Within r²SCAN ΔSCF on r²SCAN+rVV10 geometries, a Hf atom (in C8H25HfN4; bonded to 4 N, and to O and N of the surface) of reacted Hf(NMe2)4 (turned into C8H25HfN4 (with H from the slab, on N and O)) on amino-functionalized (001) facet of monoclinic-phase HfO2, carrying 3.8 NH2 bridges and 3.8 OH bridges per nm² (coverage = 0.95/nm2) (remark: not checked against measurements; the surface is metastable, as it has a lower form; other products may be lower; less sure for a transition metal in a compound) is found to have a Hf 4f7/2 core-level shift referenced to Hf bound to 4 N in gaseous TDMAH of -0.18 eV, an initial-state part of the Hf 4f7/2 binding-energy shift relative to Hf bonded to 4 N in gaseous Hf(NMe2)4 of 0.73 eV and a hafnium 4f7/2 core-level shift, final-state component, relative to Hf bonded to 4 N in gaseous TDMAH of -0.91 eV.